Formula & System & Method & Remark & Shortest Cl(adsorbate)-Si(surface) bond length [Å] \\
\hline
AlMe2Cl adsorbed on bare CoSi2(111), ending in a Si-Co-Si trilayer & coverage 0.91 per nm², intact & rev-vdW-DF2 & at best metastable, as a reacted form is lower in r2SCAN+rVV10 & 2.24 \\